Crystal	Symmetry	System	Functional	Remark	Result
IrCdNaH6	F-43m, #216	-	DFT (PBEsol)	-	energy of formation -0.2 eV/atom
AlCuTi2	P4/mmm, #123	-	PET-OMat-S (machine-learned potential)	doubtful: the cell is unstable against strain in DFT	elastic constant C44 91.62 GPa; Poisson's ratio (Hill average) 0.358; longitudinal speed of sound in a polycrystal 5.675 km/s; transverse speed of sound in a polycrystal 2.672 km/s; elastic Debye temperature 361.3 K
WSn3SSe7	Pm, #6	-	DFT (LDA)	-	computed band gap 0.0 eV
NiInLa2B2N2	P-4m2, #115	-	MS0	-	density of states within about 0.2 eV of the Fermi level 0.322 states/eV per atom
Ga6InP7	R3m, #160	(0001) in-plane biaxial strain of -1%	DFT (PBEsol)	-	energy relative to the unstrained cell 2.421 meV/atom; mean in-plane stress, positive in tension -1.891 GPa
cristobalite-type PNO	I212121, #24	uniaxial strain ε = +0.8% along [100]	r2SCAN+D4	-	volume 12 Å³/atom
Pb2CaF6	Immm, #71	-	DFT (r2SCAN)	-	mean electron mass 0.74 m_e
Al3SnGd	I4mm, #107	-	LDA+U	-	density of states within about 0.2 eV of the Fermi level 0.597 states/eV per atom; spin polarisation near the Fermi level 16.74 %; largest spin moment on one atom 6.966 μB